Calculated properties

rev-vdW-DF2 predicts that Pb5GeO8 (P-1) has a computed smallest direct gap of 2.192 eV.
r²SCAN predicts that Li2UO4 (I4/mmm) has a computed smallest direct gap of 2.467 eV.
As measured, PbCO3 (Pnma) at ambient pressure has a band gap of 4.4 eV. HSE06 gives PbCO3 (Pmmn) (at 8 GPa) a computed smallest direct gap of 5.458 eV.
r²SCAN predicts that cubic SrCaY4O8 (F-43m) (-2.4% biaxial strain parallel to (001)) has a computed smallest direct gap of 4.826 eV.
optB88-vdW gives C2H6Hg2O6Se2 (C2/c) (at 6 GPa) a computed smallest direct gap of 2.079 eV.
HSE06 predicts that orthorhombic Li2O (Pnma) has a computed smallest direct gap of 7.548 eV.
SG4 predicts that trigonal Bi5SbS4Te5 (P3m1) (+2% (0001) biaxial strain, out-of-plane dimension fixed) has a computed smallest direct gap of 0.265 eV.
WC predicts that tetragonal LiPbTeF (P4/nmm) has a computed smallest direct gap of 1.095 eV.